Simulation summary

MgHgTe2 in I-42d, (101) surface
functional: r2SCAN+rVV10
surface energy: 0.44 J/m2

Hf2Mn3Si in P63/mmc, (11-22) surface
functional: DFT-r2SCAN
surface energy: 2.15 J/m2

Si<sub>7</sub>C(100) surface in P-43m, #215
functional: DFT-r2SCAN
surface energy: 1.34 J/m2

Heusler Fe<sub>2</sub>VSi(331) surface
functional: DFT-r2SCAN
surface energy: 2.63 J/m2

Ca<sub>2</sub>MnAlSi<sub>2</sub>(0001) surface in P-3m1, #164
functional: DFT-r2SCAN
surface energy: 0.75 J/m2

rhombohedral FeF3 in R-3c, (11-23) surface
functional: r2SCAN+U
surface energy: 0.78 J/m2

TlCa<sub>3</sub>N<sub>3</sub>(110) surface in P4/mmm, #123
functional: DFT-r2SCAN
surface energy: 0.63 J/m2

Fr2SrCdAt6 in I4/m, (114) surface
functional: r2SCAN+rVV10
surface energy: 0.24 J/m2

Hf<sub>3</sub>VPd<sub>4</sub>Sn<sub>4</sub>(110) surface in P-43m, #215
functional: DFT-r2SCAN
surface energy: 1.63 J/m2

Cs<sub>2</sub>NbVS<sub>5</sub>(310) surface in Cm, #8
functional: DFT-r2SCAN
surface energy: 0.25 J/m2

Lu3Sc5Ni8 in Pm-3m, (110) surface, no spin
functional: DFT-r2SCAN
surface energy: 1.40 J/m2

AgGaAl<sub>2</sub>(10-17) surface in R-3m, #166
functional: DFT-r2SCAN
surface energy: 0.73 J/m2